HSE06 on r²SCAN geometries gives interstitial Mo in borosilicate glass at 4 B : 15 Si (charge +3, Fermi level at mid-gap, mean over cells' lowest sites) (remark: not checked against measurements; the glass is a bond-switching model) a solution energy (against a free Mo atom) of 2.70 eV.
r²SCAN on r²SCAN+rVV10 geometries predicts that one H2 molecule in carbon-doped oxide (SiCOH) with two CH3 for every three Si (amorphous Si27C18O45H54 model) (at one cell's lowest site, centred 2.69 Å from the nearest atom of the undisturbed glass, closest contact H to H 2.53 Å) (remark: not checked against measurements; the glass is a bond-switching model) has a solution energy (from the free gas, negative if bound) of -0.03 eV.
optB86b-vdW on r²SCAN geometries gives substitutional Ag on the W site in WC in P-6m2 (remark: not checked against measurements) a solution energy (against bulk Ag and bulk W) of 5.67 eV.
r²SCAN+rVV10 on rescaled r²SCAN geometries gives a F interstitial in TaSi2 in P6222 (most stable site, F taken from F2 gas) (remark: not checked against measurements) a solution energy (without zero-point energy) of 0.85 eV and a solution energy (with zero-point energy from r2SCAN) of 0.89 eV.
RPBE on rescaled r²SCAN geometries gives C trapped at a vacancy of Au in AuAl2 in Fm-3m (C next to 6 Al, including the vacancy's formation, C taken from CH4 with release of H2, removed Au referred to the pure element) (remark: not checked against measurements) a solution energy (without zero-point energy) of 5.03 eV and a solution energy (with zero-point energy from r2SCAN) of 4.43 eV.
r²SCAN predicts that a H interstitial in MoC in P-6m2 (most stable site, H next to 3 Mo and 6 C, H taken from H2 gas) (remark: not checked against measurements) has a solution energy (without zero-point energy) of 0.57 eV and a solution energy (with zero-point energy) of 0.70 eV.
r²SCAN+rVV10 predicts that one Ar atom in SiO2 in non-crystalline form (at one cell's lowest site, centred 3.38 Å from the nearest atom of the undisturbed glass, closest contact Ar to O 3.40 Å) (remark: not checked against measurements; a learned potential made the glass) has a solution energy (from the free gas, negative if bound) of -0.25 eV and a zero-point correction to the solution energy of 0.01 eV.
RPBE on rescaled r²SCAN geometries predicts that interstitial C in CoAl in Pm-3m (most stable site, C next to 2 Co and 4 Al, C taken from diamond) (remark: not checked against measurements; run without spin, though r2SCAN would give the crystal moments) has a solution energy (without zero-point energy) of 3.30 eV.
r²SCAN+rVV10 predicts that one He atom in amorphous Nb2O5 (at one cell's lowest site, centred 2.78 Å from the nearest atom of the undisturbed glass, closest contact He to O 2.81 Å) (remark: not checked against measurements; a learned potential made the glass) has a solution energy (from the free gas, negative if bound) of -0.03 eV and a zero-point correction to the solution energy of 0.03 eV.
PBEsol on r²SCAN geometries gives Mn on Ni's site in NiSi in Pnma (remark: not checked against measurements) a solution energy (against bulk Mn and bulk Ni) of 0.50 eV.
PBEsol on rescaled r²SCAN geometries predicts that S trapped at a vacancy of Al in Al3Sc in Pm-3m (S next to 8 Al and 4 Sc, including the vacancy's formation, S taken from S2 gas, removed Al referred to the pure element) (remark: not checked against measurements) has a solution energy (without zero-point energy) of -0.31 eV and a solution energy (with zero-point energy from r2SCAN) of -0.30 eV.
r²SCAN predicts that substitutional Pt on the Si site in TiSi2 in Fddd (rich limits set by the pure elements or spontaneous vacancies, ignoring other compounds) (remark: not checked against measurements) has a solution energy (Ti-rich, Pt from bulk Pt) of -0.12 eV and a solution energy (Si-rich, Pt from bulk Pt) of 0.68 eV.
PBEsol on r²SCAN geometries gives substitutional Ag on the N site in Nb2N in P-31m (the lowest of the inequivalent sites) (remark: not checked against measurements) a solution energy (against bulk Ag and N2) of 9.12 eV.
RPBE on r²SCAN geometries predicts that substitutional Na on the Ti site in TiAl3 in I4/mmm (rich limits set by the pure elements or spontaneous vacancies, ignoring other compounds) (remark: not checked against measurements) has a solution energy (Ti-rich, Na from bulk Na) of 2.85 eV and a solution energy (Al-rich, Na from bulk Na) of 1.29 eV.
RPBE on rescaled r²SCAN geometries predicts that B at a vacancy trap on the Si sublattice of TiSi in Pnma (B next to 2 Si and 7 Ti, including the vacancy's formation, B taken from α-rhombohedral B, removed Si referred to the pure element) (remark: not checked against measurements) has a solution energy (without zero-point energy) of 0.54 eV.
PBEsol on rescaled r²SCAN geometries gives Cl trapped at a vacancy in Pd in Fm-3m (Cl next to 12 Pd, including the vacancy's formation, Cl taken from HCl with release of H2) (remark: not checked against measurements; run without spin, though r2SCAN would give the crystal moments) a solution energy (without zero-point energy) of 2.29 eV and a solution energy (with zero-point energy from r2SCAN) of 2.26 eV.
r²SCAN+rVV10 predicts that one triplet O2 molecule in amorphous Si28B24N54C8H10 cell representing SiBCN with 8 at.% H (at one cell's lowest site, centred 2.82 Å from the nearest atom of the undisturbed glass, closest contact O to H 2.57 Å) (remark: not checked against measurements; the glass is a bond-switching model; the search can miss sites where the gas takes an electron or reacts) has a solution energy (from the free gas, negative if bound) of -0.36 eV and a zero-point correction to the solution energy of 0.01 eV.
RPBE on rescaled r²SCAN geometries predicts that F at a vacancy trap on the Ta sublattice of TaN in P-62m (the lowest of the inequivalent Ta sites, F next to 3 Ta and 6 N, including the vacancy's formation, F taken from F2 gas, removed Ta referred to the pure element) (remark: not checked against measurements) has a solution energy (without zero-point energy) of 0.25 eV and a solution energy (with zero-point energy from r2SCAN) of 0.31 eV.
RPBE on r²SCAN geometries predicts that an added Sb atom in a-Ta2N (relaxed from the largest voids, mean over sites) (remark: not checked against measurements; a learned potential made the glass; the glass settled further at some sites) has a solution energy (against bulk Sb) of 0.53 eV.
r²SCAN+rVV10 on rescaled r²SCAN geometries predicts that O trapped at a vacancy of Al in RhAl in Pm-3m (O next to 4 Al and 1 Rh, one Rh atom moved from its own site to a site of Al, including the vacancy's formation, O taken from O2 gas, removed Al referred to the pure element) (remark: not checked against measurements) has a solution energy (without zero-point energy) of 2.13 eV and a solution energy (with zero-point energy from r2SCAN) of 2.14 eV.
r²SCAN gives N at a vacancy trap on the Ni sublattice of Ni3Si in Pm-3m (N next to 5 Ni, including the vacancy's formation, N taken from NH3 with release of H2, removed Ni referred to the pure element) (remark: not checked against measurements) a solution energy (without zero-point energy) of 3.67 eV and a solution energy (with zero-point energy) of 3.27 eV.
r²SCAN+rVV10 predicts that one HCl molecule in fluorinated silicate glass (SiOF) containing 7 at.% F (Si36F8O68 cell) (at one cell's lowest site, centred 3.05 Å from the nearest atom of the undisturbed glass, closest contact H to O 2.02 Å) (remark: not checked against measurements; the glass is a bond-switching model) has a solution energy (from the free gas, negative if bound) of -0.41 eV and a zero-point correction to the solution energy of 0.05 eV.
optB86b-vdW on r²SCAN geometries gives substitutional Co on the Nb site in NbB2 in P6/mmm (remark: not checked against measurements) a solution energy (against bulk Co and bulk Nb) of 1.83 eV.
PBEsol on r²SCAN geometries predicts that substitutional Ni on the N site in Ta2N in P-31m (the lowest of the inequivalent sites, rich limits set by the pure elements or spontaneous vacancies, ignoring other compounds) (remark: not checked against measurements) has a solution energy (Ta-rich, Ni from bulk Ni) of 2.47 eV and a solution energy (N-rich, Ni from bulk Ni) of 5.64 eV.
RPBE on r²SCAN geometries gives Cu on O's site in IrO2 in P42/mnm (remark: not checked against measurements; a structure wasn't relaxed in its final electronic state) a solution energy (against bulk Cu and O2) of 4.32 eV.
r²SCAN+rVV10 gives one Kr atom in hybrid organosilica glass (SiCOH) with CH2 substituted for one in four bridging oxygens (simulation cell Si32C16O48H32) (at one cell's lowest site, centred 2.76 Å from the nearest atom of the undisturbed glass, closest contact Kr to H 2.89 Å) (remark: not checked against measurements; the glass is a bond-switching model) a solution energy (from the free gas, negative if bound) of -0.31 eV and a zero-point correction to the solution energy of 0.01 eV.
r²SCAN+rVV10 on rescaled r²SCAN geometries predicts that a H interstitial in TiC in Fm-3m (most stable site, H next to 1 C, H taken from H2 gas) (remark: not checked against measurements) has a solution energy (without zero-point energy) of 0.92 eV and a solution energy (with zero-point energy from r2SCAN) of 1.09 eV.
DD-PBE0 on r²SCAN geometries gives an added Cu atom in a-MgAl2O4 (charge +1, Fermi level at mid-gap, mean over cells' lowest sites) (remark: not checked against measurements; a learned potential made the glass) a solution energy (against a free Cu atom) of -2.34 eV.
PBE0-D3(BJ) on r²SCAN+rVV10 geometries predicts that one He atom in InGaZnO4 in non-crystalline form (at one cell's lowest site, centred 2.49 Å from the nearest atom of the undisturbed glass, closest contact He to O 2.55 Å) (remark: not checked against measurements; a learned potential made the glass) has a solution energy (from the free gas, negative if bound) of 0.07 eV.
PBEsol on r²SCAN geometries predicts that an added Mg atom in a-Al2SiO5 (charge +2, Fermi level at mid-gap, mean over cells' lowest sites) (remark: not checked against measurements; a learned potential made the glass) has a solution energy (against bulk Mg) of -2.20 eV and a solution energy (against a free Mg atom) of -3.92 eV.
HSE06 on r²SCAN geometries gives an added Sb atom in a-SiO2 (charge +2, Fermi level at mid-gap, mean over cells' lowest sites) (remark: not checked against measurements; a learned potential made the glass) a solution energy (against a free Sb atom) of 1.93 eV.
PBEsol on rescaled r²SCAN geometries gives interstitial F in OsAl in Pm-3m (most stable site, F next to 2 Al and 2 Os, F taken from HF with release of H2) (remark: not checked against measurements) a solution energy (without zero-point energy) of 4.22 eV and a solution energy (with zero-point energy from r2SCAN) of 4.17 eV.